Calculated properties

With HSE06, we obtain for Li on the Hg site (Li_Hg) in magnesium mercury sulfide Mg2HgS3 (space group No. 43) a transition level (+/-) above Ev of 0.75 eV and a transition level (+/-) below Ec of 1.99 eV. Calculations on the Cl–Nb complex (Cl_O–Nb_Zr) in baddeleyite (ZrO2) with r2SCAN yield a transition level (4+/2+) above Ev of -0.31 eV, a double donor level (2+/+) above Ev of 2.79 eV, a donor level (+/0) above Ev of 3.23 eV, an acceptor level (0/-) above Ev of 4.17 eV and a double acceptor level (-/2-) above Ev of 4.37 eV. With r2SCAN+rVV10 with HSE06 band edges, we obtain for Li on the Zn site (Li_Zn) in ordered Cd0.5Zn0.5Te (space group No. 8) (Wyckoff site 2a, x = 0.49, y = 0, z = 0.49) an acceptor level (0/-) above Ev of 0.04 eV and an acceptor level (0/-) below Ec of 1.79 eV. Calculations on the F–S complex (F_N–S_N) in gallium nitride GaN with r2SCAN yield a transition level (3+/+) above Ev of 1.25 eV. Calculations on the C–Ge complex (C_O–Ge_In) in bixbyite In2O3 with HSE06 (remark: the host may rearrange around C_O–Ge_In(+5); C_O–Ge_In(+5) may not be converged) yield a transition level (5+/3+) above Ev of 1.55 eV and a transition level (5+/3+) below Ec of 1.05 eV. Calculations on Mg on the Al site (Mg_Al) in ordered Ga0.25Al1.75O3 (space group No. 148) (18f site, fractional coordinates 0.0, 0.5, 0.15) with r2SCAN with HSE06 band edges (remark: further charges may be stable) yield an acceptor level (0/-) above Ev of 1.58 eV and an acceptor level (0/-) below Ec of 5.82 eV. Calculations on Eu on the Zn site (Eu_Zn) in spinel ZnAl2S4 with HSE06 yield a donor level (+/0) above Ev of 0.95 eV and a donor level (+/0) below Ec of 2.48 eV. Calculations on H at an interstitial site (H_i) in barium copper oxide BaCu2O2 (space group No. 141) with DD-RSH-CAM yield a donor level (+/0) above Ev of 2.03 eV, a donor level (+/0) below Ec of 1.49 eV, an acceptor level (0/-) above Ev of 2.73 eV and an acceptor level (0/-) below Ec of 0.78 eV. Calculations on O on the As site (O_As) in barium silver arsenide BaAgAs (space group No. 194) with r2SCAN+rVV10 with HSE06 band edges yield a donor level (+/0) above Ev of 0.28 eV, a donor level (+/0) below Ec of 0.41 eV, an acceptor level (0/-) above Ev of 0.45 eV and an acceptor level (0/-) below Ec of 0.24 eV. Calculations on a Ga antisite on the Zn site (Ga_Zn) in defect chalcopyrite ZnGa2Se4 with DD-RSH-CAM (remark: further charges may be stable) yield a transition level (+/-) above Ev of 2.84 eV and a transition level (+/-) below Ec of 0.15 eV. Calculations on Ti at an interstitial site (Ti_i) in 4H-SiC (space group No. 186) with r2SCAN with HSE06 band edges yield a donor level (+/0) above Ev of 2.82 eV and a donor level (+/0) below Ec of 0.32 eV. Calculations on Mg on the Al site (Mg_Al) in langasite-type Ca3Al3NbSi2O14 with r2SCAN with HSE06 band edges yield an acceptor level (0/-) above Ev of 1.43 eV and an acceptor level (0/-) below Ec of 4.17 eV.